Calculations on decohesion at a (0001) layer of iron atoms substituting for cobalt in cobalt metal (Co) in P6_3/mmc (Fe areal density 4.78 nm⁻², i.e. 1 per 4 in-plane primitive cells, uncharged cell, interlayer spacing 1.98 Å at the cut) with DFT (PBEsol) (remark: not checked against measurements) yield a change in the rigid work of separation per Fe atom (from the pure crystal's) of -0.05 eV, a peak traction (in rigid separation) of 36.0 GPa and a relative change in the peak traction (from the pure crystal's) of -0.8 %.